We ran hybrid DFT (HSE06) on a neutral native Hf interstitial (Hfᵢ) in Hf₅Sb₃ [Fmmm] (32 atoms/cell) and found that its density of electronic states g(E) within roughly 0.4 eV on either side of the Fermi level is 0.425 states/eV per atom.
When Cd replacing Al (CdAl) (8-fold site) in Al₂Cu₄ScZn [P4/mmm] (1 out of 8) is calculated with BEEF-vdW, the density of electronic states g(E) within roughly 0.4 eV on either side of the Fermi level is 0.392 states/eV per atom.
We ran DFT (PBEsol) on ZrV2WC2 [Pmma] and found that its density of electronic states g(E) within roughly 0.4 eV on either side of the Fermi level is 0.513 states/eV per atom.
We ran DFT (r2SCAN) on TiCo2Pt [P4/mmm] and found that its density of electronic states g(E) within roughly 0.4 eV on either side of the Fermi level is 0.780 states/eV per atom.
We ran DFT (PBEsol) on Li replacing Ge (LiGe) in full-Heusler Co₂GeMn (1 out of 8) and found that its density of electronic states g(E) within roughly 0.4 eV on either side of the Fermi level is 0.461 states/eV per atom, its spin polarisation in the vicinity of the Fermi level is 69.95 %, its total spin magnetic moment of the cell is 37.03 μ_B and its largest local spin magnetic moment μ_spin is 2.843 μ_B.
When Pd replacing Cu (PdCu) in Co₄CuZr [F4̄3m] (1 out of 4) is calculated with DFT (PBEsol), the density of electronic states g(E) within roughly 0.4 eV on either side of the Fermi level is 1.231 states/eV per atom, the spin polarisation in the vicinity of the Fermi level is -59.44 %, the total spin magnetic moment of the cell is 18.39 μ_B and the largest local spin magnetic moment μ_spin is 1.275 μ_B.
We ran BEEF-vdW on K substituting for La (next to 2 S, 1 Sn and 3 Te) in La6Sn2Te3S [P-1] (1 in 18) and found that its density of electronic states g(E) within roughly 0.4 eV on either side of the Fermi level is 0.486 states/eV per atom.
We ran HSEsol on a neutral La vacancy (VLa) in La₃OSc [Pm3̄m] (35 atoms/cell) and found that its density of electronic states g(E) within roughly 0.4 eV on either side of the Fermi level is 0.809 states/eV per atom.